According to HSE06@PBE, the neutral O_i defect in LaYNb2O8 in C2, No. 5 (24-atom cell) has a calculated widest band gap in the vicinity of the Fermi level of 5.229 eV and a calculated energy of the lowest unoccupied state relative to the highest occupied state of 5.229 eV.
At the MS2 level, the Sn_Ga defect (next to 4 P) in Ga3P2As in P3m1, No. 156 (1 in 12) shows a calculated widest band gap in the vicinity of the Fermi level of 1.187 eV and a calculated energy of the lowest unoccupied state relative to the highest occupied state of 0.000 eV.
According to HSE06@PBE, a neutral In-on-Al antisite (site 2 of 3) in In2Al3As5 in Cm (30-atom cell) has a calculated widest band gap in the vicinity of the Fermi level of 1.424 eV and a calculated energy of the lowest unoccupied state relative to the highest occupied state of 1.424 eV.
At the HSE06+D3(BJ) level, CdZn7S8 in P3m1, No. 156 shows a calculated widest band gap in the vicinity of the Fermi level of 2.797 eV and a calculated energy of the lowest unoccupied state relative to the highest occupied state of 2.797 eV.
According to DFT-PBE, neutral vanadium on the Hf site (site 1 of 2) in AlHf2VO8 in I-4, No. 82 (24-atom cell) has a calculated widest band gap in the vicinity of the Fermi level of 1.215 eV and a calculated energy of the lowest unoccupied state relative to the highest occupied state of 0.246 eV.
At the HSE06+D3(BJ) level, the Si_Al defect (site 2 of 2) in Al2B3N5 in R3m, No. 160 (1 in 8) shows a calculated widest band gap in the vicinity of the Fermi level of 3.674 eV and a calculated energy of the lowest unoccupied state relative to the highest occupied state of 0.000 eV.
At the DFT-HSE06 level, SiGe in P3m1, No. 156 shows a calculated widest band gap in the vicinity of the Fermi level of 1.045 eV and a calculated energy of the lowest unoccupied state relative to the highest occupied state of 1.045 eV. In experiments on Si0.5Ge0.5 (alloy, amorphous), the optical gap is 1.45 eV (film, hydrogenated a-Si,Ge:H, about 50 at.% Ge, glow discharge, Tauc plot).
According to r²SCAN+rVV10, the Sn_In defect (site 1 of 4) in In4GaAlN6 in P3m1, No. 156 (6.25% Sn) has a calculated widest band gap in the vicinity of the Fermi level of 0.324 eV and a calculated energy of the lowest unoccupied state relative to the highest occupied state of 0.000 eV.
At the DFT-PBE level, the neutral V_Ga defect in GaAlN2 in P3m1, No. 156 (36-atom cell) shows a calculated widest band gap in the vicinity of the Fermi level of 1.891 eV and a calculated energy of the lowest unoccupied state relative to the highest occupied state of 0.235 eV.
At the PBE0@PBE level, the neutral Cd_Mg defect (site 2 of 3) in Mg6CdZnO8 in P4/mmm, No. 123 (32-atom cell) shows a calculated widest band gap in the vicinity of the Fermi level of 3.298 eV and a calculated energy of the lowest unoccupied state relative to the highest occupied state of 3.298 eV.
According to DFT-PBE, La substituting for Hf in HfO2 in P42/nmc (1 in 8) has a calculated widest band gap in the vicinity of the Fermi level of 4.724 eV and a calculated energy of the lowest unoccupied state relative to the highest occupied state of 0.000 eV. As measured, undoped HfO2 (phase not stated) has a band gap of 5.65 eV (indirect).
According to revPBE+D3(BJ), CaH2O2 in P-3m1, No. 164 has a calculated widest band gap in the vicinity of the Fermi level of 4.588 eV and a calculated energy of the lowest unoccupied state relative to the highest occupied state of 4.588 eV.
According to PBE+D3(BJ), the C_N defect (site 1 of 2) in β-Si3N4 (1 in 16) has a calculated widest band gap in the vicinity of the Fermi level of 2.481 eV and a calculated energy of the lowest unoccupied state relative to the highest occupied state of 0.393 eV. In the lab, undoped Si3N4 (amorphous) shows a band gap of 5.0 eV (approximate value).
At the DFT (LDA) level, the neutral V_In defect in InP (32-atom cell) (remark: doubtful: the moment doesn't fit the electron count, so bands are partly filled on this k-mesh) shows a calculated widest band gap in the vicinity of the Fermi level of 0.323 eV and a calculated energy of the lowest unoccupied state relative to the highest occupied state of 0.000 eV. In the lab, undoped InP (sphalerite, F-43m) shows a band gap of 1.35 eV (at Γ).
According to DFT-PBEsol, the P_Se defect (site 2 of 5) in Na2Ge2Se5 in Cmcm, No. 63 (1 in 20) has a calculated widest band gap in the vicinity of the Fermi level of 0.780 eV and a calculated energy of the lowest unoccupied state relative to the highest occupied state of 0.000 eV.
At the PBEsol0 level, sulvanite Cu3NbS4 in P-43m shows a calculated widest band gap in the vicinity of the Fermi level of 3.308 eV and a calculated energy of the lowest unoccupied state relative to the highest occupied state of 3.308 eV.